Computed values

compound	space group	system	method	remark	electron affinity χ [eV]
Bi2In3SbTe9	Cm	two-dimensional crystal, 2L	r2SCAN+SOC	doubtful	4.94